Calculated properties

TiN(100) (clean surface), surface Ti atom (bonded to 5 N, and to S of the adsorbate; 0.1 Å below the adsorbate-free surface's top heavy atom) beside intact adsorbed EtSH, coverage 0.86 per nm²
functional: RPBE ΔSCF on r2SCAN+rVV10 geometries
remark: its lab check passed, but had no case like this; its calibration, in a metal, may not carry over
titanium 2p3/2 electron binding energy below the Fermi level after calibration against a single experimental peak: 454.81 eV

pristine C54 TiSi₂(001), surface Ti atom (bonded to 8 Si, and to 5 C of the adsorbate; 0.5 Å above the adsorbate-free surface's top heavy atom) beside intact adsorbed CoCp2, coverage 0.64 per nm²
functional: RPBE ΔSCF on r2SCAN+rVV10 geometries
remark: its lab check passed, but had no case like this; the thin slab distorts; the surface is metastable, as it has a lower form; partly dissociated, with a bond stretched by over 18%; its calibration, in a metal, may not carry over
titanium 2p3/2 electron binding energy below the Fermi level after calibration against a single experimental peak: 454.38 eV